formula & symmetry & functional & result \\
\hline
Hg$_{5}$S$_{4}$Se & No. 139 & PET-OMAD-S (machine-learned potential) & C$_{44}$ 21.23 GPa; ν$_{VRH}$ 0.357; aggregate compressional wave velocity V$_{P}$ 3.331 km s⁻¹; transverse elastic wave velocity in the polycrystal 1.573 km s⁻¹; Debye temperature (elastic) 191.7 K \\
CuInCl4 & I-4 & PET-OMAD-S (machine-learned potential) & C$_{44}$ 7.98 GPa; ν$_{VRH}$ 0.132; aggregate compressional wave velocity V$_{P}$ 1.873 km s⁻¹; transverse elastic wave velocity in the polycrystal 1.220 km s⁻¹; Debye temperature (elastic) 132.0 K \\
In$_{3}$Ga$_{2}$AlAs$_{6}$ & No. 156 & PET-MAD-S 1.6 (machine-learned potential) & C$_{44}$ 26.22 GPa; ν$_{VRH}$ 0.278; empirically predicted hardness H$_{V}$ 4.765 GPa; aggregate compressional wave velocity V$_{P}$ 4.449 km s⁻¹; transverse elastic wave velocity in the polycrystal 2.467 km s⁻¹; Debye temperature (elastic) 277.5 K \\
MgPdCuGa & No. 216 & GAM & C$_{44}$ 83.73 GPa; ν$_{VRH}$ 0.287 \\